crystal & space group & method & result \\
\hline
TaWPd2 & P4mm & r2SCAN+SOC & density of states within about 0.2 eV of the Fermi level 0.993 states/eV per atom; mean Fermi velocity 2.606 10⁵ m/s \\
GeHfO$_8$Si$_2$ & No. 35 & r2SCAN meta-GGA & lowest optical phonon at the zone centre (negative if imaginary) 68.10 cm⁻¹; mean electronic relative permittivity 3.874; long-wavelength refractive index (mean over directions) 1.968 \\
Mo-Cu-Ni compound Mo$_2$CuNi & No. 25 & HISS & calculated band gap 0.00 eV \\
Ti4N2PSe & P-6m2 & MACE-MPA-0 (machine-learned potential) & lowest optical phonon at the zone centre (negative if imaginary) 127.2 cm⁻¹ \\